{"formula": "O5TeZr", "sg": "#15", "xc": "r²SCAN", "ρ [g/cm³]": 5.61, "energy above the lowest-energy combination of other phases [meV atom⁻¹]": -31, "cohesive energy E_c [eV atom⁻¹]": 5.33}
{"formula": "intermetallic Ca4Pt7Ga6", "sg": "#229", "xc": "r²SCAN", "ρ [g/cm³]": 10.59, "cohesive energy E_c [eV atom⁻¹]": 4.78, "density of states at the Fermi level [per eV per atom]": 0.279}
{"formula": "Ga2Nb11O18", "sg": "P-1", "xc": "r²SCAN", "ρ [g/cm³]": 5.97, "energy above the lowest-energy combination of other phases [meV atom⁻¹]": 79, "cohesive energy E_c [eV atom⁻¹]": 6.53}
{"formula": "Co2Mn2Ni2Sb2ScSn", "sg": "#119", "xc": "r²SCAN", "ρ [g/cm³]": 7.76, "energy above the lowest-energy combination of other phases [meV atom⁻¹]": 100, "cohesive energy E_c [eV atom⁻¹]": 4.12, "density of states at the Fermi level [per eV per atom]": 0.32}